First-principles data

We ran r2SCAN on TaVP (tantalum vanadium phosphide) (space group Pnma) and found that its states at Fermi level with spin-orbit coupling is 0.58 per eV per atom and its cohesive energy with spin-orbit coupling is 6.09 eV/atom.
When Y₃Mg₃CuSn₂ intermetallic (space group P6̄2m) is calculated with r2SCAN, the resistivity times mean free path along worst axis is 80.3 ×10⁻¹⁶ Ω m².
We ran r2SCAN on EuPtSbO6 (space group P-31c) and found that its electron mass (in the ab plane) is 13 m_e and its electron mass (along c) is 5.2 m_e.
When CsCl-type TlI (space group Pm-3m) is calculated with GW (G0W0@r²SCAN), the calculated band gap is 2.87 eV. In the lab, TlI (Cmcm) shows a band gap of 2.8 eV.
When RaPtAsO₆ (space group P312) is calculated with r2SCAN, the volume is 15.1 Å³ per atom.
When LuPd₅As (lutetium palladium arsenide) (space group P4/mmm) is calculated with r2SCAN, the energy of formation is -0.76 eV per atom.
When Fr₂AmTe₃O₁₂ (space group R3̄m) is calculated with HSE06, the calculated band gap is 3.21 eV.
When LaNiAu₂ intermetallic (space group Cmcm) is calculated with r2SCAN, the plasma frequency is 3.83 eV, the rms Fermi velocity is 4.69 ×10⁵ m/s, the resistivity times mean free path is 16.5 ×10⁻¹⁶ Ω m², the lowest plasma frequency is 2.74 eV, the highest plasma frequency is 4.29 eV and the resistivity times mean free path along best axis is 13.5 ×10⁻¹⁶ Ω m².
We ran r²SCAN+rVV10 on Ba2AuZrS5 (space group Cmc21) and found that its shear modulus is 22.5 GPa, its Young's modulus is 58.6 GPa, its Poisson ratio is 0.30, its density is 5.33 g/cm³, its hydrostatic bulk modulus is 46.5 GPa and its universal anisotropy index is 1.5.
When PrDyO₂(OH)₂ (space group Pm) is calculated with r2SCAN, the hole mass (along a) is 1.4 m_e, the hole mass (along b) is 1.7 m_e and the hole mass (normal to the ab plane) is 6.4 m_e.
When KNaAgP (potassium sodium silver phosphide) (space group P2₁/m) is calculated with r²SCAN+rVV10, the energy of formation is -0.41 eV per atom.
When Y2NiPt4Si3 (space group P-4m2) is calculated with r2SCAN, the unscreened plasma energy of free electrons is 3.98 eV, the least unscreened plasma energy over polarisations is 2.21 eV, the lowest plasmon is 17.26 eV, the plasmonic quality −ε1/ε2 at 633 nm is 0.15, the sunlight absorbed by an opaque piece is 43 % and the daylight through a 10 nm film is 33 %.
When CsCdMoF6 (space group Imma) is calculated with r²SCAN+U, the largest spin moment within a sphere is 1.73 μB, the mean spin splitting in the top 1 eV of filled states is 0.013 eV, the mean spin splitting in the bottom 1 eV of empty states is 0.025 eV and the best other order less best altermagnet is -0.1 meV per magnetic atom.
We ran r²SCAN+rVV10 shifted to the HSE06 gap on Tl2PuCl6 (space group C2/m) and found that its calculated onset above band gap is 0.11 eV, its onset of direct absorption at 10 per μm is 4.98 eV, its direct absorption at 589 nm is 0.00 per μm and its efficiency of an ideal solar cell 0.5 μm thick by direct absorption is 6.5 %.
When Ag₄Al₅ intermetallic (space group Cm) is calculated with r2SCAN, the permittivity at 633 nm (ε1) is -23 and the permittivity at 633 nm (ε2) is 28.
When Ra₆S₅ (radium sulfide) (space group C2/m) is calculated with r²SCAN+rVV10, the mean Bader basin volume (Ra) is 36.6 Å³ and the mean Bader basin volume (S) is 39.2 Å³.